Sn2SbVO6 (Pmm2, orthorhombic), on the lattice of Sn2SbNbO6
functional: DFT (r2SCAN)
theoretical VBM–CBM gap: 0.0 eV

YGaN2 (P3m1, trigonal), on the lattice of InGaN2
functional: HSEsol
theoretical VBM–CBM gap: 2.3 eV

PdAu6AgIn2 (P3m1), at 4 GPa
functional: r2SCAN+SOC
theoretical VBM–CBM gap: 0.0 eV

V2H (C2/m), -1.5% biaxial strain in the (001) plane
functional: DFT (PBEsol)
theoretical VBM–CBM gap: 0.0 eV
experimental value: unstrained VH0.5 (alloy): band gap 0 eV (a metal, no gap)

GeSiO4 (C2)
functional: HSE06@PBE
theoretical VBM–CBM gap: 6.2 eV

Ge2Bi2Te5 (Cm, monoclinic)
functional: hybrid DFT (HSE06)
theoretical VBM–CBM gap: 0.4 eV

low quartz (SiO2), +1% uniaxial strain along [0001]
functional: GLLB-SC
theoretical VBM–CBM gap: 9.7 eV
experimental value: unstrained SiO2 (quartz, P3121): band gap 9.0 eV (approximate)

ZnCdGaAl3O8 (R3m, rhombohedral), -1.5% biaxial strain in the (0001) plane
functional: DFT-LDA
theoretical VBM–CBM gap: 2.9 eV